DFT results

Crystal, Symmetry, System, Functional, G [GPa], Elastic modulus [GPa]
BaPd, P63/mmc, -, PBEsol, 16, 43
Ag4Ga3AlTe8, P-4, -, r2SCAN+rVV10, 17, 46
LaGe30MoTe32, R3m, -, r2SCAN+rVV10, 22, 55
Nd2CuGa3, P6/mmm, -, r2SCAN, 41, 104
TaCoSi, Pnma, -, r2SCAN, 150, 377
Ir3Te2Se6, R-3, -, r2SCAN, 57, 140
Rb6NaLiSi8, P213, NSP calculation, r2SCAN+rVV10, 8.5, 22.2
TlHo2(AsO4)3, I41/a, -, r2SCAN+rVV10, 69, 181
KWTe2, P-1, -, r2SCAN+rVV10, 30, 75
TiV2O4, Cmmm, -, r2SCAN, 83, 206
HfHg, P4/nmm, -, r2SCAN, 30, 83
RbScF4, Cmc21, -, r2SCAN, 18, 45